* Ge substituted at the W position in non-crystalline WSi₂, mean over sites: r2SCAN (remark: not checked against measurements; a learned potential made the glass; other atoms move most in some hops; some hops differ from the host atom's; only 2 sites gave a value; sites were chosen for an easy hop of the host's atom) vacancy-hop activation energy relative to W self-diffusion (migration barrier difference minus binding energy) -1.59 eV